Simulation summary

[HSE06+D3] CsNaMg(CO3)2 (space group R-3, No. 148): formation energy from the elements = -1.98 eV atom⁻¹
[r2SCAN+rVV10] NaGaIBr (space group Cmcm, No. 63): formation energy from the elements = -0.98 eV atom⁻¹
[DFT-r2SCAN] Tb-Al compound TbAl (space group Pbcm, No. 57): formation energy from the elements = -0.49 eV atom⁻¹
[DFT-r2SCAN] layered perovskite NaLaTiO4: formation energy from the elements = -3.24 eV atom⁻¹
[DFT-r2SCAN] lutetium manganese silicide LuMn2Si2 (space group I4/mmm, No. 139): formation energy from the elements = -0.61 eV atom⁻¹
[DFT-r2SCAN] potassium cadmium thorium oxide K2CdThO4 (space group P2/m, No. 10): formation energy from the elements = -2.38 eV atom⁻¹
[DFT-r2SCAN] La-Th-Al compound LaThAl3 (space group Cmcm, No. 63): formation energy from the elements = -0.46 eV atom⁻¹
[DFT-r2SCAN] cesium lithium fluoride Cs4Li3F7 (space group C2, No. 5): formation energy from the elements = -2.97 eV atom⁻¹
[DFT-PBE] BaAlSi (space group P-6m2): formation energy from the elements = -0.40 eV atom⁻¹
[r2SCAN+U] A-site-ordered perovskite BaLaCo2O6 (space group P4/mmm): formation energy from the elements = -2.18 eV atom⁻¹
[DFT-r2SCAN] lanthanum palladium germanide LaPdGe3 (space group I4mm, No. 107): formation energy from the elements = -0.71 eV atom⁻¹
[DFT-r2SCAN] Y2HfS5 (space group Pnma): formation energy from the elements = -2.17 eV atom⁻¹
[DFT-PBEsol] lanthanum thorium lead antimonide LaThPbSb (space group Pmm2, No. 25): formation energy from the elements = -0.75 eV atom⁻¹
[DFT-r2SCAN] sodium cadmium sulfide Na2CdS2 (space group P-4m2, No. 115): formation energy from the elements = -1.07 eV atom⁻¹
[r2SCAN+rVV10] Na2PbF6 (space group Immm): formation energy from the elements = -2.59 eV atom⁻¹
[DFT-r2SCAN] sodium rhenium nitride NaReN2 (space group P63/mmc, No. 194): formation energy from the elements = -0.49 eV atom⁻¹
[DFT-r2SCAN] actinium platinum phosphide AcPtP (space group P-6m2, No. 187): formation energy from the elements = -1.48 eV atom⁻¹
[rev-vdW-DF2] calcium mercury bromide Ca2HgBr6 (space group C2/m, No. 12): formation energy from the elements = -1.53 eV atom⁻¹
[DFT-r2SCAN] RbSb(BO3)2 (space group R-3, No. 148): formation energy from the elements = -2.21 eV atom⁻¹
[r2SCAN+D4] BiAlTeO6 (space group P312): formation energy from the elements = -1.89 eV atom⁻¹
[DFT-r2SCAN] rubidium gallium hydride RbGaH2 (space group Pnma, No. 62): formation energy from the elements = -0.31 eV atom⁻¹
[r2SCAN+rVV10] cadmium tin chloride CdSnCl6 (space group P312, No. 149): formation energy from the elements = -1.25 eV atom⁻¹
[optB86b-vdW] ThZrO2Se2 (space group P4mm, No. 99): formation energy from the elements = -2.70 eV atom⁻¹
[r2SCAN+D4] 1T-titanium diselenide: formation energy from the elements = -1.31 eV atom⁻¹
[HSE06+D3] zinc tantalum nitride Zn2TaN3 (space group Cmc21, No. 36): formation energy from the elements = -0.58 eV atom⁻¹
[DFT-r2SCAN] lanthanum osmium silicide LaOsSi (space group P4/nmm, No. 129): formation energy from the elements = -0.71 eV atom⁻¹
[DFT-r2SCAN] InSnO2(BO3) (space group Cmc21, No. 36): formation energy from the elements = -1.97 eV atom⁻¹
[DFT-r2SCAN] radium nickel silicide RaNiSi (space group P4/nmm, No. 129): formation energy from the elements = -0.41 eV atom⁻¹
[r2SCAN+rVV10] CuGeI3 (space group P21/m, No. 11): formation energy from the elements = -0.24 eV atom⁻¹
[DFT-r2SCAN] cerium niobium silicide CeNbSi (space group P4/nmm, No. 129): formation energy from the elements = -0.59 eV atom⁻¹
[r2SCAN+rVV10] half-Heusler titanium cobalt antimonide: formation energy from the elements = -0.67 eV atom⁻¹
[r2SCAN+rVV10] Al4Hf3S12 (space group C2/m): formation energy from the elements = -1.48 eV atom⁻¹